Compound; Symmetry; Case; Functional; Ionization potential [eV]
Al2PSb; P3m1; (11-20) surface, 6.1 Å film; HSE06@PBE; 5.42
Al2AsSb (11-20); R3m; film 6.3 angstroms in thickness; PBE0@PBE; 5.74